Computed values

crystal, symmetry, case, functional, remark, result
monoclinic GdO₂(0 1 0), No. 12, 7.8 Å slab, DFT (PBEsol), -, E_vac − E_CBM 1.92 eV
tetragonal AuCuIn₄, No. 123, -, HSE12+SOC, -, electronic DOS in a window of about ±0.4 eV centered on the Fermi energy 0.299 states/eV per atom
Sc4Au2CuGa, R-3m, -, LDA (VWN), -, electronic DOS in a window of about ±0.2 eV centered on the Fermi energy 0.800 states/eV per atom
triclinic NiPtCu₁₂, No. 2, -, DFT (r2SCAN), -, atomic volume 11.7 Å3/atom
rhombohedral Co₂AgAl₄, No. 166, -, EAM (force field), doubtful: it relaxed to a cell whose proportions differ from the given one's by over 8%, atomic volume 15.1 Å3/atom
tetragonal YRhBi₂(1 0 0), No. 129, 11.3 Å slab, hybrid DFT (HSE06), doubtful, electronic DOS in a window of about ±0.2 eV centered on the Fermi energy 0.387 states/eV per atom
orthorhombic Li₃TaNb₂Co₃Al₃, No. 44, -, WC, -, theoretical band gap 0.60 eV
Ti2VMo5, I4/mmm, -, r²SCAN+SOC, -, electronic DOS in a window of about ±0.4 eV centered on the Fermi energy 1.021 states/eV per atom
monoclinic In₂PSb, No. 6, "neutral Sb vacancy defect (Vac(Sb)) (site 2 of 3), 24-atom supercell, elemental reference states", DFT (r2SCAN), -, formation energy E_f 2.55 eV
monoclinic Sn₂PtS₅Se, No. 8, "2D form, 2L", HISS, -, theoretical band gap 2.45 eV
NaNdSe2, R-3m, "(11-20) surface, 4.2 Å film", PBEsol+SOC, -, total magnetic moment per atom 0.74 μ_B/atom
orthorhombic Sb₃AsS₆, No. 26, "2D form, 2L", r²SCAN+D3(BJ), -, cleaving energy 0.48 J/m^2